First-principles data

With HSE06, we obtain for the (11-20) surface of Ti<sub>3</sub>CrN<sub>4</sub> (R-3m) (7.4-Å-thick slab) a N(E) within ~0.2 eV of E<sub>F</sub> of 0.191 states/eV per atom and a DOS spin polarization near E<sub>F</sub> of -7.23 %.
Calculations on neutral V<sub>O</sub> (site 4 of 4) in EuPO<sub>4</sub> (P2<sub>1</sub>/c) (24-atom simulation cell) with HSE12s yield a net magnetic moment of the simulation cell (spin only) of 26 μB and a highest spin moment of any atom of 6.575 μB.
With PET-MAD-S 1.6 (machine-learned potential), we obtain for C<sub>Ge</sub> (6-fold site) in titanite-type CaGe<sub>2</sub>O<sub>5</sub> (C2/c) (1 of 8 replaced) a substitution energy E<sub>sub</sub> of 4.79 eV.
With PBEsol, we obtain for CaMnIrGe<sub>2</sub> (I-4m2) a formation enthalpy of -0.53 eV atom⁻¹.
Calculations on BaSrMg<sub>4</sub>Ti<sub>4</sub>O<sub>14</sub> (Cm) with PBEsol yield a volume per atom of 11.4 Å3/atom.
With PBEsol, we obtain for the (100) surface of TiAl2 (Pmmn) (4.6 Å film) a WF of 3.90 eV.
With r2SCAN, we obtain for the (010) surface of CuHgInTe<sub>3</sub> (Cm) (11.1-Å-thick slab) an average distance from each atom to its closest neighbor of 2.639 angstrom, a height difference between the highest and lowest nuclei in the film of 9.574 angstrom and a minimum nearest-neighbour distance of 2.510 angstrom.
With HSE03, we obtain for the (10-10) surface of Ca3CuIn3Si2 (P-62m) (6.2 Å film) a WF of 3.52 eV.